Calculated properties

LiPbN (space group P42/mmc, #131) was studied in r²SCAN+rVV10, where its density of states within about 0.2 eV of the Fermi level equals 0.217 states/eV per atom.
Within r2SCAN meta-GGA, TaNb3WC5 (space group R3m, #160) is found to have a density of states within about 0.2 eV of the Fermi level of 0.348 states/eV per atom.
AgAuCu3Al5 (space group Cm, #8) ((100)-plane biaxial strain: -3%) was studied in DFT (PBE), where its density of states within about 0.2 eV of the Fermi level equals 0.223 states/eV per atom, its energy relative to the unstrained cell equals 18.16 meV/atom and its mean in-plane stress, positive in tension equals -6.441 GPa.
Pd2Ge (space group P63/mmc) (at 12 GPa) was studied in DFT-LDA, where its density of states within about 0.2 eV of the Fermi level equals 0.493 states/eV per atom.
Within DFT-LDA, AuCuNiSn (space group Pmn21) (-0.5% uniaxial strain along [001]) is found to have a density of states within about 0.2 eV of the Fermi level of 0.464 states/eV per atom.
La4InSnSi4 (space group P4/m, #83) was studied in AM05, where its density of states within about 0.2 eV of the Fermi level equals 0.430 states/eV per atom.
Within DFT (PBEsol), OsNBr (space group P-6m2, #187) is found to have a density of states within about 0.2 eV of the Fermi level of 0.849 states/eV per atom.
Within DFT (PBE), TiMoRe2 (space group Fm-3m, #225) (-3% (110) biaxial strain, out-of-plane dimension fixed) is found to have a density of states within about 0.2 eV of the Fermi level of 0.394 states/eV per atom, a mean Fermi velocity of 4.106 10⁵ m/s, an energy relative to the unstrained cell of 59.80 meV/atom and a mean in-plane stress, positive in tension of -22.53 GPa.